First-principles data

- rhombohedral CuAlO2(01-12)/InGaSb2(100) [zincblende (110)] interface: r²SCAN+rVV10 ideal work of separation 0.401 J/m2, smallest cross-interface atomic separation 2.39 Å, interface dipole -0.113 eV